Simulation summary

With DFT-r2SCAN, we obtain for H interstitial near the Ge(001) interface with HfO$_{2}$ (0.1 Å into the Ge from interface 2, the lower (001) face of Ge against HfO2, bonded to 1 O at charge +1, bonded to 1 O at charge -1) (remark: one site in one model; a metastable level in HSE06; includes a wider rearrangement of the stack; the H stays a proton, with its electrons on the stack's own atoms; the same calculation in HSE06 missed its lab check) an E$_{t}$ − E$_{v}$ (0/-1), Ge of 0.19 eV.